According to r2SCAN+D3(BJ), a sheet of Sn2S3Se (Cm) (3 layers) has a mean NN distance of 2.592 Å, a geometric thickness (center to center of the outermost atoms) of 15.19 Å and a mean interlayer distance of 6.056 Å.

At the DFT-PBE level, a (010)-oriented ordered Sn₀.₅Si₂.₅C surface (Cm, monoclinic) (3.6 Å film) shows a mean NN distance of 1.951 Å, a slab thickness between the outermost nuclei of 3.210 Å and a shortest nearest-neighbor distance of 1.767 Å.

According to DFT-PBE, a (010)-oriented B₂NAs surface (C2/m, monoclinic) (3.9 Å film) has a mean NN distance of 1.546 Å, a slab thickness between the outermost nuclei of 2.769 Å and a shortest nearest-neighbor distance of 1.336 Å.

According to DFT-PBE, the (010) surface of Ga4AlAs5 (Cm) (8.2 Å film) has a mean NN distance of 2.475 Å, a slab thickness between the outermost nuclei of 6.639 Å and a shortest nearest-neighbor distance of 2.449 Å.

According to DFT-PBEsol, a (001)-oriented rock salt titanium carbide surface (12.9 Å film) has a mean NN distance of 2.107 Å, a slab thickness between the outermost nuclei of 10.78 Å and a shortest nearest-neighbor distance of 2.058 Å.

According to DFT-PBEsol, a (110)-oriented L10 NiFe surface (P4/mmm, tetragonal) (5.2 Å film) has a mean NN distance of 2.444 Å, a slab thickness between the outermost nuclei of 3.469 Å and a shortest nearest-neighbor distance of 2.432 Å.

According to DFT-PBEsol, the (110) surface of LiZn (Pm-3m) (4.3 Å film) has a mean NN distance of 2.626 Å, a slab thickness between the outermost nuclei of 3.271 Å and a shortest nearest-neighbor distance of 2.510 Å.

According to DFT-r2SCAN, a (101)-oriented tetragonal zirconium oxysulfide surface (P4/nmm, tetragonal) (9.3 Å film) has a mean NN distance of 2.272 Å, a slab thickness between the outermost nuclei of 10.23 Å and a shortest nearest-neighbor distance of 2.009 Å.

At the DFT-PBEsol level, a (010)-oriented monoclinic hafnium oxide surface (P2₁/c, monoclinic) (7.8 Å film) shows a mean NN distance of 2.008 Å, a slab thickness between the outermost nuclei of 6.748 Å and a shortest nearest-neighbor distance of 1.913 Å.

At the r2SCAN+D3(BJ) level, a 2D sheet of PdNb₂S₆ (C2/m, monoclinic) (2 layers) shows a mean NN distance of 2.399 Å, a geometric thickness (center to center of the outermost atoms) of 9.470 Å and a mean interlayer distance of 5.844 Å.

According to PBE+D3(BJ), a 2D sheet of BiSbSeTe₂ (P2₁/m, monoclinic) (1 layer) has a mean NN distance of 2.890 Å, a geometric thickness (center to center of the outermost atoms) of 7.628 Å, a cell parameter a of 4.227 Å and a b-axis length of 7.304 Å.

According to DFT-PBE, a (110) slab of SiO₂ (silica) (I-4, tetragonal) (12.5 Å film) has a mean NN distance of 1.606 Å, a slab thickness between the outermost nuclei of 11.91 Å and a shortest nearest-neighbor distance of 1.523 Å.

At the DFT-PBEsol level, the (001) surface of B20 CoSi (P213) (4.4 Å film) shows a mean NN distance of 2.274 Å, a slab thickness between the outermost nuclei of 2.847 Å and a shortest nearest-neighbor distance of 2.260 Å.

At the DFT-PBEsol level, the (010) surface of In2Al2N3As (Cm) (5.3 Å film) shows a mean NN distance of 1.989 Å, a slab thickness between the outermost nuclei of 4.694 Å and a shortest nearest-neighbor distance of 1.779 Å.

According to DFT-PBE, a (001)-oriented RuNiGeSi surface (P2₁/m, monoclinic) (6.5 Å film) has a mean NN distance of 2.336 Å, a slab thickness between the outermost nuclei of 5.502 Å and a shortest nearest-neighbor distance of 2.287 Å.

At the DFT-PBE level, a (010)-oriented ordered CdSe₀.₂Te₀.₈ surface (R3m, rhombohedral) (4.6 Å film) shows a mean NN distance of 2.731 Å, a slab thickness between the outermost nuclei of 2.917 Å and a shortest nearest-neighbor distance of 2.604 Å.

At the DFT-r2SCAN level, the (010) surface of CoPtSi2 (Pmc21) (11.8 Å film) shows a mean NN distance of 2.277 Å, a slab thickness between the outermost nuclei of 10.55 Å and a shortest nearest-neighbor distance of 2.240 Å.

According to DFT-PBE, the (100) surface of Zn5S2Se2Te (I-4m2) (8.1 Å film) has a mean NN distance of 2.394 Å, a slab thickness between the outermost nuclei of 6.885 Å and a shortest nearest-neighbor distance of 2.300 Å.

At the DFT-PBEsol level, a 2D sheet of Ge₃H (with F for the outermost H) shows a mean NN distance of 2.104 Å, a geometric thickness (center to center of the outermost atoms) of 10.75 Å and a nearest-neighbour distance from a substitution site to the rest of the slab of 1.759 Å.

At the DFT-PBEsol level, the (10-10) surface of Zr2CAl MAX phase (P63/mmc) (14.2 Å film) shows a mean NN distance of 2.409 Å, a slab thickness between the outermost nuclei of 12.77 Å and a shortest nearest-neighbor distance of 2.195 Å.

According to DFT-PBEsol, a film with its surfaces parallel to the (11-20) planes of Zr (zirconium) (about 8 Å thick, with Hf for the outermost Zr) has a mean NN distance of 2.996 Å, a geometric thickness (center to center of the outermost atoms) of 6.027 Å and a nearest-neighbour distance from a substitution site to the rest of the slab of 2.991 Å.

According to DFT-PBEsol, a (11-20)-oriented ordered In₀.₂₅Ga₀.₅Sc₀.₂₅N surface (P3m1, trigonal) (5.0 Å film) has a mean NN distance of 1.947 Å, a slab thickness between the outermost nuclei of 3.645 Å and a shortest nearest-neighbor distance of 1.853 Å.

According to DFT-PBE, the (001) surface of Sr2CuO3 (Immm) (12.7 Å film) has a mean NN distance of 2.158 Å, a slab thickness between the outermost nuclei of 10.28 Å and a shortest nearest-neighbor distance of 1.955 Å.

According to DFT-r2SCAN, a (100)-oriented Ru₂CuAl₆ surface (C2/m, monoclinic) (12.5 Å film) has a mean NN distance of 2.562 Å, a slab thickness between the outermost nuclei of 11.22 Å and a shortest nearest-neighbor distance of 2.486 Å.